Calculated properties

Task: estimate the HSE06-D3(BJ)//r²SCAN+rVV10 with a ωB97M-V cluster correction result for the etch step (*Ge)SiH3 → *GeH + SiH2(g) (SiH2 leaving; once the site has reacted with 2 H2) on H-covered Si0.5Ge0.5(100) surface (2×1, 1 H on each dimer atom) (site: Si, initial bonds (Å): H 1.48, H 1.48, H 1.49, Ge 2.39, bonds broken: 1.48 and 2.39 Å, cell area: 1.22 nm²) (remark: r2SCAN+rVV10 missed its lab check on barriers; a lower path may exist; may include the relief of strain in an etched pit; no saddle was found; one random arrangement of the alloy).
Answer: Ea 2.74 eV

Q: What does HSE06-D3(BJ)//r²SCAN+rVV10 give for the reaction B(C2H5)2* → BC2H5* + H* + C2H4(g) (β-hydride elimination; the group's β H atom goes to a surface Si atom that is two bonds from its site) at the two atoms of one dimer (Si-B(C2H5)2 and Si-H) on otherwise clean Si(001)-2×1 (2.36 nm² cell) (remark: not checked against measurements; its electronic state is in doubt; the path was followed in a higher electronic state; the saddle covers only part of the step)?
A: The Ea is 1.76 eV, the reverse activation barrier measured from the adsorbed final state is 0.90 eV and the energetic span of the reaction path, desorption included (largest rise from any state to a later one) is 2.58 eV.

Task: estimate the rev-vdW-DF2//r²SCAN+rVV10 result for the reaction Hf(NMe2)4 → Hf(NMe2)3* + NMe2* (dissociative adsorption) on pristine GaN(10-10) surface (surface supercell of 0.99 nm²) (remark: r2SCAN+rVV10 missed its lab check on barriers; a higher saddle may lie on the way; crowded by its periodic images; other bonds change too).
Answer: surface reaction barrier from the adsorbed reactant, E_act 0.56 eV, saddle-point energy relative to the separated reactants -3.53 eV and backward reaction barrier 0.22 eV

Task: estimate the HSE06-D3(BJ)//r²SCAN+rVV10 result for the reaction AsH3(g) + H* → AsH2* + H2(g) (exchange with a surface group; the two bonds swap partners) at a surface Ge atom on H-covered Ge(111) (1.25 nm² cell) (remark: not checked against measurements).
Answer: surface reaction barrier from the adsorbed reactant, E_act 1.81 eV, saddle-point energy relative to the separated reactants 1.56 eV, reverse activation barrier measured from the adsorbed final state 2.26 eV and energetic span of the reaction path, desorption included (largest rise from any state to a later one) 1.81 eV

Task: estimate the ωB97M-V//r²SCAN+rVV10 result for the reaction N-H* + Hf(NEtMe)4 → N-Hf(NEtMe)3* + HNEtMe (Hf(NEtMe)4 = tetrakis(ethylmethylamido)hafnium) on amorphous Si2N2O functionalized with NH2 at 1.7/nm², OH at 3.4/nm² and NH at 3.4/nm² (supercell area of 1.18 nm²) (remark: r2SCAN+rVV10 missed its lab check on barriers; crowded by its periodic images; its edge-sharing tetrahedra may be unusually reactive; one patch of a glass that a learned potential made; the slab has a lower form).
Answer: ETS − EIS, with the adsorbed state as initial state (IS) 0.44 eV and ETS − E(separated reactants) -0.97 eV

Task: estimate the optB88-vdW//r²SCAN+rVV10 result for the reaction Mo(MeCp)(CO)2(NO) → Mo(MeCp)(CO)(NO)* + CO (Mo(MeCp)(CO)2(NO) = dicarbonyl(methylcyclopentadienyl)(nitrosyl)molybdenum) on a-Al2O3 with an OH site density of 7.2 sites/nm² (supercell area of 1.11 nm²) (remark: r2SCAN+rVV10 missed its lab check on barriers; one patch of a glass that a learned potential made; the slab has a lower form).
Answer: ETS − EIS, with the adsorbed state as initial state (IS) 1.26 eV and ETS − E(separated reactants) 0.03 eV

Q: What does r²SCAN+rVV10 give for the reaction N-H* + MoO2Br2 → N-MoOBr2(OH)* on AlN(0001), with NH2 on three in four of the top Al atoms and NH3 on the rest (1.00 nm² cell) (remark: this method missed its lab check on barriers; a lower path may exist; a proton moves first, over the path's highest saddle; includes a surface proton's move; other bonds change too; the polar slab has an unscreened field)?
A: The ETS − EIS, with the adsorbed state as initial state (IS) is 0.17 eV.

Q: What does rev-vdW-DF2//r²SCAN+rVV10 give for the reaction N-H* + Ti(NMe2)4 → N-Ti(NMe2)3* + HNMe2 (first ligand exchange) on β-Si3N4(0001) terminated with 6.0 NH2 and 6.0 NH groups per nm² (surface supercell of 1.50 nm²) (remark: r2SCAN+rVV10 missed its lab check on barriers)?
A: The surface reaction barrier from the adsorbed reactant, E_act is 1.23 eV, the saddle-point energy relative to the separated reactants is 0.51 eV and the reverse activation barrier measured from the adsorbed final state is 0.39 eV.

Q: What does r²SCAN on r²SCAN+rVV10 geometries give for the reaction As-As + H2O → As-OH + H-As of one molecule with one As-As bond in non-crystalline As2Se3 (via the lowest-energy TS located among the bonds studied) (remark: barely checked against measurements; a learned potential made the glass; probably about 0.2 eV too low, to judge by coupled cluster on molecules; a higher saddle may lie on the way)?
A: The ETS − E(lowest state of the molecule beside the bond) is 1.23 eV.

Task: estimate the rev-vdW-DF2//r²SCAN+rVV10 result for the reaction NH3(g) → NH2* + H* (dissociative adsorption; NH2 goes to the Ga atom and H to the N atom) at two bonded surface atoms (bare Ga and bare N) on clean (10-10)-oriented Al0.5Ga0.5N surface (surface supercell of 1.27 nm²) (remark: r2SCAN+rVV10 missed its lab check on barriers; one random arrangement of the alloy; the adsorbed state is at another site).
Answer: surface reaction barrier from the adsorbed reactant, E_act 1.15 eV

Q: What does rev-vdW-DF2//r²SCAN+rVV10 give for the reaction GeH4(g) → GeH3* + H* (dissociative adsorption) at two neighbouring atoms of a step's edge (bare Si and bare Si) on otherwise H-passivated 4H-SiC(000-1) surface with bilayer-high steps (surface supercell of 2.62 nm²) (remark: r2SCAN+rVV10 missed its lab check on barriers; a barrierless path may exist; a spin crossing wasn't calculated; a structure isn't fully relaxed; its electronic state is in doubt)?
A: The surface reaction barrier from the adsorbed reactant, E_act is -0.07 eV, the saddle-point energy relative to the separated reactants is -0.32 eV and the max(Ej − Ei) over all states i and later states j of the reaction path is 0.00 eV.

Q: What does optB88-vdW//r²SCAN+rVV10 give for the reaction C4H9S* + H2 → BuSH + H* at a full inhibitor layer of butanethiol (bound by BuSH + OH* → C4H9S* + H2O; 2.7 per nm²) on a-TiO2 with an OH site density of 4.1 sites/nm² (supercell area of 1.46 nm²) (remark: r2SCAN+rVV10 missed its lab check on layers' densities and losses; one patch of a glass that a learned potential made)?
A: The ETS − EIS, with the adsorbed state as initial state (IS) is 1.06 eV, the ETS − E(separated reactants) is 0.91 eV, the reaction energy before product desorption, relative to the separated reactants is 0.74 eV, the reaction energy from the separated reactants to the separated products is 1.97 eV and the byproduct desorption energy, E_des is 1.23 eV.